At the r2SCAN+rVV10 level, ordered PtS0.5Se1.25Te0.25 (space group P3m1) (+0.5% biaxial strain in the (0001) plane) shows a calculated VBM–CBM gap of 0.00 eV.
At the HSE12s level, Ga4 Ir2 Sc1 (space group R-3m) shows a calculated VBM–CBM gap of 0.00 eV.
At the DFT-HSE06 level, Cl4 Cs2 Yb1 (space group I4/mmm) (at 3 GPa) shows a calculated VBM–CBM gap of 2.98 eV.
According to DFT (LDA), RbLaIn2I6 (space group R3) has a calculated VBM–CBM gap of 2.19 eV.
According to DFT-HSE06, Fe1 Ga1 Mn1 Pd1 (space group F-43m) has a calculated VBM–CBM gap of 0.00 eV.
According to r2SCAN+SOC, ordered ZnS0.8Te0.2 (space group R3m) (at 1.5 GPa) has a calculated VBM–CBM gap of 0.46 eV.
According to DFT-HSE06, KAgAl2S4 (space group I-42m) has a calculated VBM–CBM gap of 2.86 eV.
According to DFT-HSE06, ordered Sr0.5Ca0.5S0.5Se0.5 (space group R3m) has a calculated VBM–CBM gap of 3.15 eV.